Simulation summary

With SOGGA, we obtain for CdHgZn2Te4 (space group R3m, #160) a formation energy of -0.27 eV per atom. With r²SCAN, we obtain for NbMoPt4 (space group Pmmm, #47) a formation energy of -0.58 eV per atom. Calculations on Sr3BPO3 (space group P63/mmc) with r2SCAN+D3(BJ) yield a formation energy of -2.61 eV per atom. With PET-MAD-S 1.6 (machine-learned potential), we obtain for BaAgBiTe3 (space group P21/m) a formation energy of -0.85 eV per atom.